{"formula": "hydroxylated α-cristobalite SiO2(101) (single silanols, 4.9 OH/nm²)", "case": "loss peak (mostly the O-H stretch of weakly hydrogen-bonded OH bonded to Si) in the infrared difference spectrum (after less before, reacting groups only, field normal to the surface, 20 cm-1 line width) of the step Hf-O-H* + TiCl4 → Hf-O-TiCl3* + HCl (earlier: HfCl4 binds at O-H and loses Cl as HCl, then H2O replaces the grafted group's Cl with OH, releasing HCl (three times)), computational cell 1.6 nm² in area", "xc": "r²SCAN+rVV10", "remark": "not checked against measurements; the product may have lower forms", "equivalent single-line IR intensity of the bleach (peak-height basis, per cell) [km/mol]": 26}